DFT-r2SCAN predicts that rhombohedral RuRh in No. 166 has a (ρλ)_ab of 3.833 10⁻¹⁶ Ω m² and a ρλ figure of merit for c-axis transport of 4.790 10⁻¹⁶ Ω m².
DFT-r2SCAN predicts that white tin (tin) (biaxial ε∥ = +2%, (001) plane) has a (ρλ)_ab of 8.183 10⁻¹⁶ Ω m², a ρλ figure of merit for c-axis transport of 9.992 10⁻¹⁶ Ω m², a strain energy per atom of 7.444 meV atom⁻¹ and a mean in-plane stress σ∥ (positive = tensile) of 2.073 GPa.
In the lab, MgB2 (P6/mmm) shows a Debye temperature of 1050 K (calorimetric, specific heat). DFT-PBEsol gives AlB2-type magnesium diboride in No. 191 a (ρλ)_ab of 8.357 10⁻¹⁶ Ω m², a ρλ figure of merit for c-axis transport of 10.39 10⁻¹⁶ Ω m², a longitudinal sound velocity vl (polycrystalline) of 10.76 km/s, an isotropic aggregate VS of 6.662 km/s and a θD from elastic constants of 1034 K.
As measured, Be (P63/mmc) has a Poisson's ratio of 0.05 (hexagonal), a longitudinal speed of sound of 12.3 km/s, a transverse speed of sound of 8.89 km/s and a Debye temperature of 980 K (calorimetric, average over temperature range). DFT-PBEsol gives hexagonal beryllium in No. 194 a (ρλ)_ab of 17.71 10⁻¹⁶ Ω m², a ρλ figure of merit for c-axis transport of 25.60 10⁻¹⁶ Ω m², a polycrystalline Poisson's ratio ν (Hill average) of 0.052, a longitudinal sound velocity vl (polycrystalline) of 13.27 km/s, an isotropic aggregate VS of 9.123 km/s and a θD from elastic constants of 1489 K.
DFT-PBEsol predicts that hcp magnesium metal in No. 194 (biaxial ε∥ = +1.5%, (0001) plane) has a (ρλ)_ab of 9.802 10⁻¹⁶ Ω m², a ρλ figure of merit for c-axis transport of 9.096 10⁻¹⁶ Ω m² and a mean in-plane stress σ∥ (positive = tensile) of 1.161 GPa.
DFT-PBEsol predicts that D022 tantalum trialuminide has a (ρλ)_ab of 55.68 10⁻¹⁶ Ω m² and a ρλ figure of merit for c-axis transport of 40.53 10⁻¹⁶ Ω m².
DFT-PBEsol gives hexagonal Sc₂Ge in No. 194 a (ρλ)_ab of 18.97 10⁻¹⁶ Ω m², a ρλ figure of merit for c-axis transport of 5.579 10⁻¹⁶ Ω m², a polycrystalline Poisson's ratio ν (Hill average) of 0.302, a longitudinal sound velocity vl (polycrystalline) of 5.439 km/s, an isotropic aggregate VS of 2.899 km/s and a θD from elastic constants of 361.6 K.
DFT-PBEsol predicts that NbC2 in P6/mmm (on the lattice of NbB2) has a (ρλ)_ab of 4.288 10⁻¹⁶ Ω m² and a ρλ figure of merit for c-axis transport of 4.459 10⁻¹⁶ Ω m².
DFT-PBEsol gives MoP in P-6m2 a (ρλ)_ab of 12.49 10⁻¹⁶ Ω m² and a ρλ figure of merit for c-axis transport of 9.007 10⁻¹⁶ Ω m².
DFT (LDA) gives rock-salt niobium(IV) carbide in No. 225 (under uniaxial strain of +0.75% in the [001] direction) a (ρλ)_ab of 7.039 10⁻¹⁶ Ω m², a ρλ figure of merit for c-axis transport of 7.055 10⁻¹⁶ Ω m², a strain energy per atom of 1.242 meV atom⁻¹ and a uniaxial stress σ (positive in tension) of 5.079 GPa.
DFT-PBE gives trigonal TiHfCN in No. 156 a (ρλ)_ab of 19.52 10⁻¹⁶ Ω m² and a ρλ figure of merit for c-axis transport of 7.662 10⁻¹⁶ Ω m².
DFT-PBEsol gives alpha-Zr in P63/mmc (-1% biaxial strain in the (0001) plane) a (ρλ)_ab of 14.35 10⁻¹⁶ Ω m², a ρλ figure of merit for c-axis transport of 8.864 10⁻¹⁶ Ω m², a strain energy per atom of 2.051 meV atom⁻¹ and a mean in-plane stress σ∥ (positive = tensile) of -1.538 GPa.
DFT-PBEsol predicts that trigonal NbTiCN in No. 156 (at the lattice parameters of NbWCN) has a (ρλ)_ab of 9.022 10⁻¹⁶ Ω m² and a ρλ figure of merit for c-axis transport of 14.35 10⁻¹⁶ Ω m².
DFT-r2SCAN predicts that cubic rubidium in No. 229 (biaxial ε∥ = +0.8%, (111) plane) has a (ρλ)_ab of 26.68 10⁻¹⁶ Ω m², a ρλ figure of merit for c-axis transport of 26.81 10⁻¹⁶ Ω m², a strain energy per atom of 0.188 meV atom⁻¹ and a mean in-plane stress σ∥ (positive = tensile) of 0.041 GPa.
DFT (LDA) predicts that gamma titanium aluminide has a (ρλ)_ab of 7.861 10⁻¹⁶ Ω m² and a ρλ figure of merit for c-axis transport of 10.57 10⁻¹⁶ Ω m².
DFT-r2SCAN gives Heusler LiPd₂Ge in No. 225 (under uniaxial strain of -2% in the [001] direction) a (ρλ)_ab of 7.616 10⁻¹⁶ Ω m² and a ρλ figure of merit for c-axis transport of 8.330 10⁻¹⁶ Ω m².